DFT results

At the DFT (r2SCAN) level, La5Cu4P4O4Cl2 (I4/mmm) shows an unscreened Drude plasma frequency ħω_p of 2.09 eV, a minimum unscreened plasma energy over polarizations of 0.03 eV, an energy of the lowest-lying plasmon of 0.91 eV, a transparency window width above the plasmon energy of 0.29 eV, a percentage of solar radiation absorbed by an opaque slab of 67 % and a T_vis of a 10 nm film of 45 %. According to DFT (r2SCAN), intermetallic ZnIn (P6_3/mmc) has an unscreened Drude plasma frequency ħω_p of 8.36 eV, a minimum unscreened plasma energy over polarizations of 8.19 eV, an energy of the lowest-lying plasmon of 11.41 eV, a plasmonic quality factor −ε1/ε2 at 633 nm of 1.8, a percentage of solar radiation absorbed by an opaque slab of 16 % and a T_vis of a 10 nm film of 14 %. According to DFT (r2SCAN), the iridium germanide IrGe (P6_3/mmc) has an unscreened Drude plasma frequency ħω_p of 6.97 eV, a minimum unscreened plasma energy over polarizations of 6.06 eV, an energy of the lowest-lying plasmon of 19.88 eV, a plasmonic quality factor −ε1/ε2 at 633 nm of 0.55, a percentage of solar radiation absorbed by an opaque slab of 36 % and a T_vis of a 10 nm film of 29 %. At the DFT (r2SCAN) level, the potassium sodium uranium oxide K4NaU3O12 (Im-3m) shows an unscreened Drude plasma frequency ħω_p of 0.53 eV, a percentage of solar radiation absorbed by an opaque slab of 88 %, a T_vis of a 10 nm film of 91 % and a mean imaginary part of the interband dielectric function from 800 to 2500 nm of 1.4.